According to r2SCAN+D3(BJ), ZrSi₃S₈ [P-3m1] has a bulk modulus of 42 GPa.
According to DFT (PBEsol), SrZnGa2Sn [Imm2] has a bulk modulus of 54 GPa.
At the DFT (PBEsol) level, HfPtCuIn [F-43m] shows a bulk modulus of 165 GPa.
According to SevenNet-0 (machine-learned potential), Ca₂RuH₆ [Fm-3m] has a bulk modulus of 49 GPa.
At the DFT (r2SCAN) level, B₃AlNP₃ [Amm2] shows a bulk modulus of 165 GPa.
According to PET-OMat-S (machine-learned potential), Fe3Ni2Cu [C2] has a bulk modulus of 141 GPa.
According to DFT (PBEsol), Ca2Pt2In3Sn [Cm] has a bulk modulus of 79 GPa.
According to PET-OMat-S (machine-learned potential), Sr8Te3SeH8 [C2/m] has a bulk modulus of 35 GPa.